Computed values

* wurtzite GaN [P63mc], titanium interstitial, charge +3, spin 1/2, about Cs symmetry, nucleus: Ga with 4 N at 1.93 to 2.10 Å, 6.31 Å from the atom with the most spin: r2SCAN on HSE06 geometries (remark: rough, as it's sensitive to the k-mesh; the isotropic part lacks core polarization; in a test radical the isotropic part was over 25% off the all-electron value) isotropic hyperfine parameter a(⁶⁹Ga) 6.88 MHz, b(⁶⁹Ga) (axial hf term, A∥ = a + 2b) 0.51 MHz